Relaxed structures from a DFT study of these cases:
- tricarbonyl(trimethylenemethane)ruthenium adsorbed on hydroxylated wurtzite ZnO(0001), with 5.6 bridging OH per nm²
- the reaction Ru(tmm)(CO)3 → RuC7H6O3* (in which the surface's O-H bond parts; Ru(tmm)(CO)3 = tricarbonyl(trimethylenemethane)ruthenium) on hydroxylated wurtzite ZnO(0001), with 5.6 bridging OH per nm²
- the reaction O-H* + Ru(tmm)(CO)3 → O-Ru(CO)3(tmm·H)* (Ru(tmm)(CO)3 = tricarbonyl(trimethylenemethane)ruthenium) on hydroxylated wurtzite ZnO(0001), with 5.6 bridging OH per nm²
- the reaction Ru(tmm)(CO)3 → Ru(tmm)(CO)2* + CO (Ru(tmm)(CO)3 = tricarbonyl(trimethylenemethane)ruthenium) on hydroxylated wurtzite ZnO(0001), with 5.6 bridging OH per nm²

They can include metastable forms and reference structures, such as a clean host or a free molecule. Learned potentials proposed many of the starting structures, and made any amorphous part.

A slab (C7H18O57RuZn48), relaxed in r2SCAN+rVV10 with the first 54 atoms held:
131
Lattice="11.174 0 0 -5.587 9.677 0 0 0 32.5" pbc="T T F"
H 0.863 1.576 6
H 6.45 1.576 6
H 0.863 4.802 6
H 6.45 4.802 6
H 0.863 8.027 6
H 6.45 8.027 6
O 0.86 1.577 6.964
O 6.447 1.577 6.964
O 3.672 3.197 6.997
O 9.259 3.197 6.997
O 0.86 4.803 6.964
O 6.447 4.803 6.964
O -1.915 6.423 6.997
O 3.672 6.423 6.997
O 0.86 8.028 6.964
O 6.447 8.029 6.964
O -1.915 9.648 6.997
O 3.672 9.648 6.997
Zn 4.475 1.585 7.592
Zn 10.062 1.585 7.592
Zn 1.898 3.19 7.626
Zn 7.486 3.19 7.626
Zn -1.112 4.81 7.592
Zn 4.475 4.81 7.592
Zn -3.688 6.416 7.626
Zn 1.898 6.416 7.626
Zn -1.112 8.036 7.592
Zn 4.475 8.036 7.592
Zn -3.688 9.642 7.626
Zn 1.898 9.642 7.626
O 4.606 1.587 9.586
O 10.193 1.587 9.586
O 1.752 3.179 9.559
O 7.339 3.179 9.559
O -0.981 4.812 9.586
O 4.606 4.812 9.586
O 1.752 6.405 9.559
O 7.339 6.405 9.559
O -0.981 8.038 9.586
O 4.606 8.038 9.586
O -3.836 9.63 9.559
O 1.752 9.63 9.559
Zn 3.638 3.2 10.166
Zn 9.225 3.2 10.166
Zn -1.949 6.425 10.166
Zn 3.638 6.425 10.166
Zn -1.949 9.651 10.166
Zn 3.638 9.651 10.166
Zn 0.864 1.565 10.272
Zn 6.451 1.565 10.272
Zn 0.864 4.791 10.272
Zn 6.451 4.79 10.272
Zn 0.864 8.016 10.272
Zn 6.451 8.016 10.272
O 9.196 -0.001 12.149
O 3.604 3.196 12.144
O -1.956 6.386 12.125
O 3.597 6.451 12.13
O -1.983 9.612 12.139
O 0.862 1.552 12.248
O 6.424 1.62 12.206
O 9.23 3.151 12.159
O 0.912 4.8 12.236
O 6.407 4.811 12.202
O 0.895 8.037 12.208
O 6.47 8.031 12.217
Zn 4.526 1.563 12.723
Zn -0.997 4.782 12.72
Zn -1.002 8.008 12.727
Zn 4.561 8.048 12.728
Zn 7.352 0.004 12.845
Zn 7.379 3.229 12.836
Zn 4.513 4.838 12.773
Zn 7.379 6.394 12.835
Zn 10.164 1.55 12.873
Zn 1.792 3.158 12.911
Zn 1.801 6.441 12.942
Zn -3.79 9.627 12.945
O 4.468 1.513 14.676
O -0.954 4.739 14.67
O 4.4 4.892 14.704
O -0.929 7.918 14.65
O 4.606 8.124 14.657
O 7.27 0.172 14.799
O 7.373 3.316 14.798
O 7.417 6.325 14.791
O 10.18 1.508 14.882
O 1.804 3.105 14.92
O 1.766 6.466 14.927
O -3.757 9.563 14.94
Zn 6.301 1.764 15.341
Zn 3.717 3.192 15.343
Zn 9.224 3.188 15.319
Zn -1.887 6.342 15.261
Zn 0.883 4.8 15.356
Zn 6.396 7.871 15.39
Zn -1.816 9.505 15.375
Zn 3.553 9.602 15.393
Zn 6.227 4.838 15.536
Zn 3.672 6.603 15.567
Zn 0.883 8.185 15.6
Zn 0.864 1.509 15.665
O 5.392 3.13 16.631
O 5.431 6.407 16.671
O 2.77 8.268 16.72
O -0.549 9.009 16.926
O -1.507 3.312 17.253
O 0.387 4.474 17.295
O -1.526 6.52 17.266
H -1.121 7.42 17.366
C -0.262 3.376 17.489
H -0.845 5.837 17.459
O -4.119 8.639 17.543
H 5.372 3.152 17.592
H 5.533 6.522 17.619
H -0.294 9.602 17.64
C 1.168 0.079 17.715
H 2.825 8.415 17.669
H 2.738 3.718 18.12
H 3.561 2.064 18.23
Ru 0.716 1.73 18.457
C 2.743 2.712 18.525
C 10.179 1.082 18.927
O 9.146 0.667 19.217
H 0.916 4.279 19.704
C 2.126 2.48 19.795
H 2.811 0.422 19.92
C 0.965 3.265 20.077
C 2.023 1.114 20.194
H 0.4 3.045 20.974
H 1.457 0.866 21.082

A slab (C7H18O57RuZn48), relaxed in r2SCAN+rVV10 with the first 54 atoms held:
131
Lattice="11.174 0 0 -5.587 9.677 0 0 0 32.5" pbc="T T F"
H 0.863 1.576 6
H 6.45 1.576 6
H 0.863 4.802 6
H 6.45 4.802 6
H 0.863 8.027 6
H 6.45 8.027 6
O 0.86 1.577 6.964
O 6.447 1.577 6.964
O 3.672 3.197 6.997
O 9.259 3.197 6.997
O 0.86 4.803 6.964
O 6.447 4.803 6.964
O -1.915 6.423 6.997
O 3.672 6.423 6.997
O 0.86 8.028 6.964
O 6.447 8.029 6.964
O -1.915 9.648 6.997
O 3.672 9.648 6.997
Zn 4.475 1.585 7.592
Zn 10.062 1.585 7.592
Zn 1.898 3.19 7.626
Zn 7.486 3.19 7.626
Zn -1.112 4.81 7.592
Zn 4.475 4.81 7.592
Zn -3.688 6.416 7.626
Zn 1.898 6.416 7.626
Zn -1.112 8.036 7.592
Zn 4.475 8.036 7.592
Zn -3.688 9.642 7.626
Zn 1.898 9.642 7.626
O 4.606 1.587 9.586
O 10.193 1.587 9.586
O 1.752 3.179 9.559
O 7.339 3.179 9.559
O -0.981 4.812 9.586
O 4.606 4.812 9.586
O 1.752 6.405 9.559
O 7.339 6.405 9.559
O -0.981 8.038 9.586
O 4.606 8.038 9.586
O -3.836 9.63 9.559
O 1.752 9.63 9.559
Zn 3.638 3.2 10.166
Zn 9.225 3.2 10.166
Zn -1.949 6.425 10.166
Zn 3.638 6.425 10.166
Zn -1.949 9.651 10.166
Zn 3.638 9.651 10.166
Zn 0.864 1.565 10.272
Zn 6.451 1.565 10.272
Zn 0.864 4.791 10.272
Zn 6.451 4.79 10.272
Zn 0.864 8.016 10.272
Zn 6.451 8.016 10.272
O 3.619 3.157 12.125
O 9.202 3.222 12.127
O -2.005 6.434 12.14
O 3.576 6.411 12.13
O -1.992 9.629 12.132
O 3.58 9.661 12.13
O 0.878 1.552 12.214
O 6.483 1.601 12.231
O 0.893 4.778 12.242
O 6.457 4.804 12.212
O 6.437 8.038 12.215
O 0.892 8.027 12.257
Zn 4.573 1.546 12.729
Zn 10.146 1.593 12.694
Zn -1.026 4.832 12.713
Zn 4.55 4.795 12.685
Zn -1.03 8.036 12.741
Zn 4.533 8.036 12.694
Zn 1.812 3.138 12.899
Zn 7.397 3.223 12.927
Zn 1.784 6.395 12.944
Zn 7.331 6.427 12.908
Zn -3.803 9.625 12.946
Zn 1.784 9.67 12.943
O 10.123 1.632 14.618
O 4.49 4.775 14.604
O 4.43 8.035 14.618
O 4.604 1.464 14.662
O -1.002 4.911 14.66
O -1.005 8.005 14.689
O 1.871 3.064 14.89
O 7.466 3.306 14.909
O 7.271 6.447 14.886
O -3.808 9.596 14.917
O 7.365 0.051 14.972
O 1.763 6.335 15.005
Zn 9.309 0.017 15.335
Zn 3.766 3.109 15.325
Zn -2.016 6.446 15.261
Zn 3.707 6.386 15.349
Zn -1.814 3.261 15.362
Zn 0.793 4.638 15.407
Zn 0.824 8.041 15.42
Zn -1.924 9.588 15.415
Zn 6.369 1.741 15.505
Zn 0.698 1.527 15.583
Zn 6.237 4.84 15.571
Zn 6.196 8.046 15.573
O 5.353 3.205 16.615
O -0.179 3.282 16.653
O 5.26 6.427 16.701
O 5.316 9.666 16.666
H 8.205 1.39 16.978
O 4.344 0.104 17.274
O -1.696 6.467 17.3
O 0.276 8.149 17.328
H -0.934 7.129 17.401
H 10.687 0.004 17.606
H 5.287 3.043 17.562
H -0.292 3.366 17.605
H 5.099 6.411 17.649
C -0.16 9.314 17.759
H -2.406 6.792 17.863
H 2.939 8.818 17.864
C 8.002 1.749 17.987
H 7.976 2.831 18.089
C 2.882 9.225 18.87
C 8.563 0.966 19.062
Ru 6.516 0.595 19.236
C 5.229 1.909 19.56
O 4.467 2.761 19.742
H 3.194 8.563 19.669
C 8.333 1.459 20.372
H 8.274 2.528 20.532
C 0.258 9.057 20.507
H 8.627 0.858 21.222
O -0.136 8.288 21.266

A slab (C7H18O57RuZn48), relaxed in r2SCAN+rVV10 with the first 54 atoms held:
131
Lattice="11.174 0 0 -5.587 9.677 0 0 0 32.5" pbc="T T F"
H 0.863 1.576 6
H 6.45 1.576 6
H 0.863 4.802 6
H 6.45 4.802 6
H 0.863 8.027 6
H 6.45 8.027 6
O 0.86 1.577 6.964
O 6.447 1.577 6.964
O 3.672 3.197 6.997
O 9.259 3.197 6.997
O 0.86 4.803 6.964
O 6.447 4.803 6.964
O -1.915 6.423 6.997
O 3.672 6.423 6.997
O 0.86 8.028 6.964
O 6.447 8.029 6.964
O -1.915 9.648 6.997
O 3.672 9.648 6.997
Zn 4.475 1.585 7.592
Zn 10.062 1.585 7.592
Zn 1.898 3.19 7.626
Zn 7.486 3.19 7.626
Zn -1.112 4.81 7.592
Zn 4.475 4.81 7.592
Zn -3.688 6.416 7.626
Zn 1.898 6.416 7.626
Zn -1.112 8.036 7.592
Zn 4.475 8.036 7.592
Zn -3.688 9.642 7.626
Zn 1.898 9.642 7.626
O 4.606 1.587 9.586
O 10.193 1.587 9.586
O 1.752 3.179 9.559
O 7.339 3.179 9.559
O -0.981 4.812 9.586
O 4.606 4.812 9.586
O 1.752 6.405 9.559
O 7.339 6.405 9.559
O -0.981 8.038 9.586
O 4.606 8.038 9.586
O -3.836 9.63 9.559
O 1.752 9.63 9.559
Zn 3.638 3.2 10.166
Zn 9.225 3.2 10.166
Zn -1.949 6.425 10.166
Zn 3.638 6.425 10.166
Zn -1.949 9.651 10.166
Zn 3.638 9.651 10.166
Zn 0.864 1.565 10.272
Zn 6.451 1.565 10.272
Zn 0.864 4.791 10.272
Zn 6.451 4.79 10.272
Zn 0.864 8.016 10.272
Zn 6.451 8.016 10.272
O 3.622 3.145 12.136
O 9.183 3.219 12.125
O 3.585 6.42 12.127
O -2.001 6.473 12.139
O -1.967 9.638 12.141
O 3.609 9.674 12.118
O 0.881 1.533 12.229
O 6.456 1.611 12.228
O 0.892 4.768 12.229
O 6.465 4.801 12.214
O 6.444 8.014 12.214
O 0.87 8.018 12.252
Zn 10.142 1.611 12.705
Zn -1.041 4.846 12.658
Zn 4.555 4.792 12.674
Zn 4.543 8.044 12.704
Zn 4.571 1.545 12.808
Zn -1.034 8.052 12.816
Zn 1.812 3.138 12.887
Zn 1.783 6.392 12.909
Zn 7.347 6.411 12.934
Zn -3.775 9.586 12.916
Zn 1.793 9.673 12.874
Zn 7.379 3.212 12.952
O 10.144 1.704 14.648
O 4.474 4.786 14.586
O -1.025 4.951 14.578
O 4.447 8.079 14.624
O 7.414 0.049 14.838
O 4.576 1.478 14.762
O -0.998 8.083 14.788
O 1.816 3.063 14.896
O 7.443 3.286 14.937
O 7.307 6.419 14.908
O -3.77 9.519 14.896
O 1.754 6.335 14.956
Zn 9.292 0.063 15.34
Zn -1.832 3.334 15.346
Zn 3.681 6.413 15.314
Zn -1.982 6.479 15.325
Zn 0.766 1.429 15.376
Zn 3.743 3.159 15.361
Zn 0.756 4.662 15.357
Zn 0.906 8.076 15.355
Zn 6.39 1.723 15.582
Zn 6.22 4.855 15.594
Zn 6.198 7.998 15.596
Zn -1.924 9.635 15.583
O 10.887 0.104 16.652
O 5.295 3.348 16.672
O 5.173 6.447 16.655
O -0.453 3.85 16.824
H -0.964 5.362 17.318
O -1.385 6.263 17.27
O 0.439 8.25 17.3
O 6.484 0.745 17.357
H -0.701 6.959 17.446
H -0.091 3.254 17.487
C 0.09 9.471 17.549
H 10.823 0.101 17.612
H 5.315 3.085 17.597
H 5.116 6.453 17.613
O 2.251 2.606 17.712
C 2.907 1.656 17.872
O -3.858 7.756 17.854
C -2.987 8.511 17.979
Ru 3.806 0.153 18.514
H 6.014 1.283 19.937
C 4.941 1.358 20.057
H 0.198 8.493 20.097
H 4.542 2.351 20.228
C -0.871 8.633 20.194
H -1.448 7.752 20.445
C 2.791 0.369 20.526
C 4.213 0.239 20.566
H 2.351 1.344 20.693
H -3.407 9.192 20.791

A slab (C7H18O57RuZn48), relaxed in r2SCAN+rVV10 with the first 54 atoms held:
131
Lattice="11.174 0 0 -5.587 9.677 0 0 0 32.5" pbc="T T F"
H 0.863 1.576 6
H 6.45 1.576 6
H 0.863 4.802 6
H 6.45 4.802 6
H 0.863 8.027 6
H 6.45 8.027 6
O 0.86 1.577 6.964
O 6.447 1.577 6.964
O 3.672 3.197 6.997
O 9.259 3.197 6.997
O 0.86 4.803 6.964
O 6.447 4.803 6.964
O -1.915 6.423 6.997
O 3.672 6.423 6.997
O 0.86 8.028 6.964
O 6.447 8.029 6.964
O -1.915 9.648 6.997
O 3.672 9.648 6.997
Zn 4.475 1.585 7.592
Zn 10.062 1.585 7.592
Zn 1.898 3.19 7.626
Zn 7.486 3.19 7.626
Zn -1.112 4.81 7.592
Zn 4.475 4.81 7.592
Zn -3.688 6.416 7.626
Zn 1.898 6.416 7.626
Zn -1.112 8.036 7.592
Zn 4.475 8.036 7.592
Zn -3.688 9.642 7.626
Zn 1.898 9.642 7.626
O 4.606 1.587 9.586
O 10.193 1.587 9.586
O 1.752 3.179 9.559
O 7.339 3.179 9.559
O -0.981 4.812 9.586
O 4.606 4.812 9.586
O 1.752 6.405 9.559
O 7.339 6.405 9.559
O -0.981 8.038 9.586
O 4.606 8.038 9.586
O -3.836 9.63 9.559
O 1.752 9.63 9.559
Zn 3.638 3.2 10.166
Zn 9.225 3.2 10.166
Zn -1.949 6.425 10.166
Zn 3.638 6.425 10.166
Zn -1.949 9.651 10.166
Zn 3.638 9.651 10.166
Zn 0.864 1.565 10.272
Zn 6.451 1.565 10.272
Zn 0.864 4.791 10.272
Zn 6.451 4.79 10.272
Zn 0.864 8.016 10.272
Zn 6.451 8.016 10.272
O 3.618 3.173 12.133
O 9.206 3.203 12.148
O -1.996 6.44 12.147
O 3.607 6.42 12.115
O 3.59 9.659 12.121
O 0.837 1.564 12.217
O 6.489 1.615 12.221
O 0.88 4.757 12.227
O 6.466 4.806 12.218
O 6.429 8.013 12.207
O -1.976 9.639 12.152
O 0.893 8.02 12.252
Zn 4.596 1.578 12.719
Zn -1.03 4.824 12.714
Zn 4.559 4.812 12.71
Zn -1.014 8.026 12.74
Zn 4.528 8.049 12.739
Zn 10.117 1.568 12.79
Zn 7.389 0.004 12.927
Zn 1.806 3.131 12.899
Zn 7.397 3.226 12.947
Zn 1.812 6.365 12.88
Zn 7.341 6.424 12.926
Zn -3.841 9.623 12.866
O 4.497 4.82 14.627
O 4.638 1.519 14.673
O 10.054 1.561 14.728
O -1.007 4.922 14.665
O -0.981 8.038 14.733
O 4.453 8.066 14.651
O -3.831 9.599 14.827
O 7.322 0.051 14.902
O 1.864 3.033 14.889
O 7.45 3.322 14.937
O 1.803 6.262 14.876
O 7.32 6.462 14.903
Zn -1.964 9.649 15.133
Zn 3.76 3.16 15.322
Zn -1.98 6.458 15.311
Zn 0.901 7.977 15.275
Zn -1.81 3.263 15.359
Zn 0.809 4.642 15.399
Zn 3.701 6.446 15.425
Zn 0.69 1.515 15.583
Zn 6.418 1.721 15.554
Zn 6.239 4.864 15.586
Zn 6.219 8.051 15.572
Zn 3.655 9.605 15.576
O 5.3 3.23 16.655
O -0.169 3.34 16.665
O 5.321 6.421 16.716
O 5.515 9.671 16.732
O 2.864 8.507 17.238
O 3.879 0.328 17.348
O -1.554 6.626 17.347
O 0.837 7.637 17.264
H 8.919 1.577 17.495
H 7.655 2.92 17.483
H -0.677 7.102 17.474
H 5.242 3.064 17.602
H -0.292 3.487 17.608
H 5.131 6.463 17.657
C 1.67 8.562 17.656
H 5.383 9.635 17.683
C 4.935 0.486 17.848
C 8.03 2.012 17.946
H -2.196 7.077 17.904
Ru 6.539 0.486 18.766
H 9.26 0.218 19.441
C 7.935 1.933 19.382
H 6.312 3.355 19.507
C 8.441 0.722 19.939
C 6.762 2.481 19.964
C 0.233 8.994 20.043
O -0.194 8.253 20.811
H 8.336 0.548 21.003
H 6.586 2.354 21.024

A slab (C7H18O57RuZn48), relaxed in r2SCAN+rVV10 with the first 54 atoms held:
131
Lattice="11.174 0 0 -5.587 9.677 0 0 0 32.5" pbc="T T F"
H 0.863 1.576 6
H 6.45 1.576 6
H 0.863 4.802 6
H 6.45 4.802 6
H 0.863 8.027 6
H 6.45 8.027 6
O 0.86 1.577 6.964
O 6.447 1.577 6.964
O 3.672 3.197 6.997
O 9.259 3.197 6.997
O 0.86 4.803 6.964
O 6.447 4.803 6.964
O -1.915 6.423 6.997
O 3.672 6.423 6.997
O 0.86 8.028 6.964
O 6.447 8.029 6.964
O -1.915 9.648 6.997
O 3.672 9.648 6.997
Zn 4.475 1.585 7.592
Zn 10.062 1.585 7.592
Zn 1.898 3.19 7.626
Zn 7.486 3.19 7.626
Zn -1.112 4.81 7.592
Zn 4.475 4.81 7.592
Zn -3.688 6.416 7.626
Zn 1.898 6.416 7.626
Zn -1.112 8.036 7.592
Zn 4.475 8.036 7.592
Zn -3.688 9.642 7.626
Zn 1.898 9.642 7.626
O 4.606 1.587 9.586
O 10.193 1.587 9.586
O 1.752 3.179 9.559
O 7.339 3.179 9.559
O -0.981 4.812 9.586
O 4.606 4.812 9.586
O 1.752 6.405 9.559
O 7.339 6.405 9.559
O -0.981 8.038 9.586
O 4.606 8.038 9.586
O -3.836 9.63 9.559
O 1.752 9.63 9.559
Zn 3.638 3.2 10.166
Zn 9.225 3.2 10.166
Zn -1.949 6.425 10.166
Zn 3.638 6.425 10.166
Zn -1.949 9.651 10.166
Zn 3.638 9.651 10.166
Zn 0.864 1.565 10.272
Zn 6.451 1.565 10.272
Zn 0.864 4.791 10.272
Zn 6.451 4.79 10.272
Zn 0.864 8.016 10.272
Zn 6.451 8.016 10.272
O 3.614 3.149 12.134
O 9.176 3.231 12.118
O 3.581 6.441 12.131
O -1.988 6.473 12.135
O -1.979 9.646 12.149
O 3.627 9.675 12.109
O 0.888 1.54 12.228
O 6.455 1.597 12.24
O 0.904 4.761 12.232
O 6.451 4.789 12.207
O 0.862 8.007 12.25
O 6.45 8.009 12.223
Zn 10.147 1.623 12.692
Zn -1.027 4.844 12.658
Zn 4.54 4.8 12.673
Zn 4.547 8.053 12.722
Zn 4.557 1.558 12.811
Zn -1.04 8.062 12.816
Zn 1.813 9.647 12.838
Zn 1.816 3.135 12.924
Zn 7.38 3.216 12.942
Zn 1.781 6.385 12.924
Zn 7.358 6.388 12.9
Zn -3.789 9.598 12.933
O 10.133 1.75 14.609
O 4.438 4.817 14.573
O -1.013 4.961 14.574
O 4.483 8.122 14.652
O 4.58 1.506 14.775
O -1.019 8.117 14.79
O 1.883 9.663 14.804
O 1.823 3.055 14.936
O 7.415 3.264 14.941
O 7.333 6.336 14.872
O -3.815 9.517 14.928
O 1.74 6.344 14.976
Zn 3.672 6.444 15.324
Zn -1.964 6.487 15.309
Zn 9.339 0.109 15.39
Zn 0.729 1.454 15.441
Zn 6.465 1.615 15.379
Zn 3.755 3.191 15.432
Zn -1.846 3.353 15.361
Zn 0.751 4.652 15.391
Zn 0.883 8.074 15.367
Zn 6.266 7.898 15.473
Zn 6.175 4.813 15.611
Zn -1.953 9.672 15.602
O 5.178 6.506 16.624
O 10.689 0.572 16.808
O 5.104 3.604 16.836
O -0.512 3.896 16.841
O 6.345 0.955 17.268
O -1.412 6.331 17.275
O 0.406 8.431 17.28
H 5.447 2.864 17.355
H -0.994 5.43 17.35
H 10.945 0.001 17.537
H -0.218 3.237 17.48
H -0.747 7.031 17.474
C 0.008 9.637 17.508
H 5.147 6.39 17.576
O -3.98 7.984 17.679
O 2.22 2.796 17.871
C -3.087 8.71 17.865
C 2.88 1.847 17.962
Ru 3.737 0.258 18.495
H 5.984 1.169 20.012
H 0.032 8.392 19.994
C 4.915 1.293 20.124
C -1.028 8.582 20.096
H 4.567 2.298 20.334
H -1.653 7.718 20.287
C 2.71 0.396 20.506
C 4.122 0.187 20.552
H 2.318 1.38 20.729
H -3.536 9.237 20.709

A slab (C7H18O57RuZn48), relaxed in r2SCAN+rVV10 with the first 54 atoms held:
131
Lattice="11.174 0 0 -5.587 9.677 0 0 0 32.5" pbc="T T F"
H 0.863 1.576 6
H 6.45 1.576 6
H 0.863 4.802 6
H 6.45 4.802 6
H 0.863 8.027 6
H 6.45 8.027 6
O 0.86 1.577 6.964
O 6.447 1.577 6.964
O 3.672 3.197 6.997
O 9.259 3.197 6.997
O 0.86 4.803 6.964
O 6.447 4.803 6.964
O -1.915 6.423 6.997
O 3.672 6.423 6.997
O 0.86 8.028 6.964
O 6.447 8.029 6.964
O -1.915 9.648 6.997
O 3.672 9.648 6.997
Zn 4.475 1.585 7.592
Zn 10.062 1.585 7.592
Zn 1.898 3.19 7.626
Zn 7.486 3.19 7.626
Zn -1.112 4.81 7.592
Zn 4.475 4.81 7.592
Zn -3.688 6.416 7.626
Zn 1.898 6.416 7.626
Zn -1.112 8.036 7.592
Zn 4.475 8.036 7.592
Zn -3.688 9.642 7.626
Zn 1.898 9.642 7.626
O 4.606 1.587 9.586
O 10.193 1.587 9.586
O 1.752 3.179 9.559
O 7.339 3.179 9.559
O -0.981 4.812 9.586
O 4.606 4.812 9.586
O 1.752 6.405 9.559
O 7.339 6.405 9.559
O -0.981 8.038 9.586
O 4.606 8.038 9.586
O -3.836 9.63 9.559
O 1.752 9.63 9.559
Zn 3.638 3.2 10.166
Zn 9.225 3.2 10.166
Zn -1.949 6.425 10.166
Zn 3.638 6.425 10.166
Zn -1.949 9.651 10.166
Zn 3.638 9.651 10.166
Zn 0.864 1.565 10.272
Zn 6.451 1.565 10.272
Zn 0.864 4.791 10.272
Zn 6.451 4.79 10.272
Zn 0.864 8.016 10.272
Zn 6.451 8.016 10.272
O 9.176 3.222 12.144
O 3.639 6.402 12.127
O -1.964 6.456 12.109
O 3.6 9.621 12.14
O -1.992 9.662 12.139
O 0.824 1.58 12.2
O 3.586 3.163 12.177
O 0.846 4.81 12.213
O 6.483 4.797 12.227
O 0.898 8.005 12.234
O 6.463 8.038 12.192
O 6.488 1.566 12.27
Zn 10.105 1.584 12.723
Zn 4.581 4.795 12.692
Zn -1.023 8.048 12.739
Zn 4.581 1.545 12.754
Zn -1.056 4.849 12.762
Zn 4.586 8.023 12.75
Zn 1.699 3.183 12.879
Zn 1.825 6.376 12.897
Zn 7.402 6.453 12.88
Zn 1.808 9.6 12.943
Zn -3.839 9.652 12.9
Zn 7.386 3.205 12.957
O 9.997 1.601 14.647
O 4.604 4.683 14.658
O -1.117 4.932 14.684
O 4.627 7.982 14.674
O -0.968 8.164 14.663
O 1.691 0.068 14.834
O 4.61 1.576 14.76
O -3.742 6.488 14.808
O 1.683 3.185 14.881
O 1.944 6.289 14.862
Zn 3.557 3.145 14.981
O 7.358 3.24 15.019
O 1.828 9.537 14.991
Zn -2.034 9.66 15.325
Zn 6.454 1.536 15.432
Zn -1.862 3.275 15.371
Zn 6.411 4.957 15.405
Zn 3.823 6.361 15.358
Zn 0.833 7.854 15.398
Zn 3.781 9.578 15.362
Zn -1.877 6.595 15.508
Zn 0.598 1.58 15.597
Zn 0.658 4.813 15.607
Zn 6.436 8.059 15.711
O -0.027 6.498 16.639
O -0.297 3.223 16.704
O 5.407 6.26 16.678
O 5.321 9.641 16.727
O -2.879 7.748 17.043
O -1.796 9.652 17.296
O 6.009 1.312 17.421
H 5.142 0.805 17.526
H -0.459 3.334 17.647
H 5.388 6.179 17.636
H -0.155 6.669 17.583
H 10.795 0.008 17.681
C -2.129 8.493 17.783
H 6.64 0.828 17.97
O 1.413 8.633 18.973
O -1.678 4.929 19.098
C -1.573 6.064 19.308
C 0.336 8.286 19.26
Ru -1.451 7.911 19.654
H 3.085 0.856 19.998
H -4.162 8.744 19.998
C 3.738 0.226 20.591
C -3.481 8.134 20.581
H 4.607 0.711 21.02
H -3.893 7.219 20.99
C -2.417 8.784 21.285
C -1.492 7.925 21.945
H -1.851 7.001 22.379
H -0.605 8.355 22.393

A slab (C7H18O57RuZn48), relaxed in r2SCAN+rVV10 with the first 54 atoms held:
131
Lattice="11.174 0 0 -5.587 9.677 0 0 0 32.5" pbc="T T F"
H 0.863 1.576 6
H 6.45 1.576 6
H 0.863 4.802 6
H 6.45 4.802 6
H 0.863 8.027 6
H 6.45 8.027 6
O 0.86 1.577 6.964
O 6.447 1.577 6.964
O 3.672 3.197 6.997
O 9.259 3.197 6.997
O 0.86 4.803 6.964
O 6.447 4.803 6.964
O -1.915 6.423 6.997
O 3.672 6.423 6.997
O 0.86 8.028 6.964
O 6.447 8.029 6.964
O -1.915 9.648 6.997
O 3.672 9.648 6.997
Zn 4.475 1.585 7.592
Zn 10.062 1.585 7.592
Zn 1.898 3.19 7.626
Zn 7.486 3.19 7.626
Zn -1.112 4.81 7.592
Zn 4.475 4.81 7.592
Zn -3.688 6.416 7.626
Zn 1.898 6.416 7.626
Zn -1.112 8.036 7.592
Zn 4.475 8.036 7.592
Zn -3.688 9.642 7.626
Zn 1.898 9.642 7.626
O 4.606 1.587 9.586
O 10.193 1.587 9.586
O 1.752 3.179 9.559
O 7.339 3.179 9.559
O -0.981 4.812 9.586
O 4.606 4.812 9.586
O 1.752 6.405 9.559
O 7.339 6.405 9.559
O -0.981 8.038 9.586
O 4.606 8.038 9.586
O -3.836 9.63 9.559
O 1.752 9.63 9.559
Zn 3.638 3.2 10.166
Zn 9.225 3.2 10.166
Zn -1.949 6.425 10.166
Zn 3.638 6.425 10.166
Zn -1.949 9.651 10.166
Zn 3.638 9.651 10.166
Zn 0.864 1.565 10.272
Zn 6.451 1.565 10.272
Zn 0.864 4.791 10.272
Zn 6.451 4.79 10.272
Zn 0.864 8.016 10.272
Zn 6.451 8.016 10.272
O 9.215 0 12.114
O 3.619 3.147 12.131
O 9.178 3.221 12.128
O 3.578 6.425 12.122
O -2.007 6.473 12.141
O -1.966 9.646 12.143
O 0.883 1.538 12.232
O 6.457 1.606 12.24
O 0.89 4.762 12.232
O 6.462 4.804 12.213
O 0.86 8.006 12.247
O 6.455 8.01 12.212
Zn 10.148 1.62 12.712
Zn -1.042 4.849 12.66
Zn 4.55 4.796 12.673
Zn 4.554 8.038 12.696
Zn 4.56 1.556 12.814
Zn -1.044 8.054 12.816
Zn 1.806 9.65 12.825
Zn 1.819 3.138 12.906
Zn 7.376 3.226 12.948
Zn 1.782 6.383 12.913
Zn -3.777 9.588 12.919
Zn 7.343 6.408 12.953
O 4.45 4.801 14.572
O -1.037 4.953 14.58
O 4.47 8.073 14.611
O 10.141 1.72 14.656
O 4.589 1.503 14.776
O -1.011 8.099 14.789
O 1.87 9.666 14.794
O 1.825 3.063 14.914
O 7.3 6.394 14.927
O -3.77 9.522 14.896
O 7.413 3.274 14.955
O 1.739 6.333 14.96
Zn 9.331 0.051 15.325
Zn 3.671 6.422 15.314
Zn -1.989 6.489 15.327
Zn 0.887 8.062 15.349
Zn 0.77 1.435 15.392
Zn 6.464 1.622 15.389
Zn 3.754 3.183 15.427
Zn -1.85 3.344 15.361
Zn 0.746 4.653 15.362
Zn 6.166 4.841 15.635
Zn 6.206 7.99 15.613
Zn -1.934 9.658 15.599
O 10.897 0.111 16.653
O 5.141 6.498 16.654
O 5.08 3.599 16.847
O -0.479 3.874 16.834
O 6.351 0.931 17.27
H -0.925 5.404 17.323
O -1.335 6.31 17.262
O 0.456 8.402 17.276
H 5.411 2.86 17.374
H -0.665 7.008 17.45
H -0.114 3.278 17.495
C 0.029 9.598 17.503
H 10.823 0.104 17.612
H 5.077 6.357 17.601
O 2.055 2.563 17.777
O -3.842 7.725 17.835
C 2.782 1.664 17.904
C -3.001 8.513 17.967
Ru 3.758 0.185 18.503
H 5.957 1.341 19.918
C 4.884 1.393 20.047
H 0.19 8.546 20.046
H 4.466 2.379 20.212
C -0.88 8.663 20.158
H -1.437 7.769 20.408
C 2.759 0.356 20.524
C 4.184 0.256 20.552
H 2.299 1.32 20.704
H -3.418 9.163 20.787
